Q: What does HSE06 on r2SCAN geometries give for an H atom (of a hydroxyl; nearest O at 0.979 and 2.01 Å; its O has Zn at 1.91 Å (which has 4 O), Ga at 2.13 Å (5 O), In at 2.31 Å (6 O)) at interstitial H (charge +1; as a hydroxyl; nearest metals Zn at 2.2 Å, In at 2.5 Å, In at 2.6 Å, Ga at 2.6 Å and In at 2.7 Å) in amorphous-phase InGaZnO4 (remark: such values missed their lab check, which had only other elements; a learned potential made the glass)?
A: The ²H quadrupolar coupling constant (C_Q) is 0.254 MHz and the electric-field-gradient (EFG) asymmetry η is 0.03.